Calculated properties

| formula | case | theory | remark | energy relative to the average of the two neighboring charge states (positive if this form is never stable) [eV] |
|---|---|---|---|---|
| amorphous oxide of In and Ga in the atomic ratio 1:1 | O vacancy (charge +1; the missing O was bonded to 2 In and 1 Ga; nearest metals In at 2.1 Å, In at 2.3 Å, Ga at 3.3 Å, In at 3.4 Å and In at 3.6 Å) | HSE | not checked against measurements; a learned potential made the glass; it may ionize in a larger cell | 1.11 |
| amorphous oxide of Ga and Zn in the atomic ratio 5:1 | O vacancy holding one H (charge 0; as H on metal; the missing O was bonded to 3 Ga; nearest metals Ga at 1.6 Å, Ga at 1.8 Å, Ga at 2.3 Å, Ga at 3.4 Å and Ga at 3.5 Å) | HSE | not checked against measurements; a learned potential made the glass | 1.36 |
| amorphous In-Ga-Zn oxide (In:Ga:Zn = 2:3:1) | O vacancy with one H 6.0 Å away (charge 0; as H on metal; the missing O was bonded to 1 In and 2 Ga; the metals nearest to the vacant site are In at 2.0 Å, Zn at 2.2 Å, Ga at 2.5 Å, Ga at 3.0 Å and In at 3.1 Å) | HSE | not checked against measurements; a learned potential made the glass | 0.56 |
| a-Ga2O3 | O vacancy (charge +1; the missing O was bonded to 3 Ga; nearest metals Ga at 1.9 Å, Ga at 2.2 Å, Ga at 2.3 Å, Ga at 3.3 Å and Ga at 3.4 Å) | HSE | not checked against measurements; a learned potential made the glass | 1.27 |
| amorphous In-Zn oxide (In:Zn = 2:1) | O vacancy holding one H (charge 0; as H on metal; the missing O was bonded to 3 In; nearest metals In at 1.8 Å, In at 2.3 Å, In at 2.3 Å, Zn at 3.1 Å and In at 3.5 Å) | HSE | not checked against measurements; a learned potential made the glass; it may ionize in a larger cell | 1.65 |